Calculated properties

| crystal | case | functional | remark | energy relative to the bulk monoclinic (P21/c) phase and free H2O at 0 K [meV per cation] |
|---|---|---|---|---|
| a free-standing (100) film of 6 cation layers cut from monoclinic (P21/c) ZrO2 | with 1 H2O taken up on each face per 28 Å² cell | r²SCAN on r²SCAN+rVV10 geometries | not checked against measurements | 208.8 |
| a free-standing (112) film of 8 cation layers cut from tetragonal (P42/nmc) Hf0.5Zr0.5O2 | indexed on a 3.6 × 3.6 × 5.2 Å cell, Hf and Zr in alternate planes, with 4 H2O taken up on each face per 37 Å² cell | r²SCAN on r²SCAN+rVV10 geometries | not checked against measurements; it may have no barrier to the lower form; only metastable | -63.8 |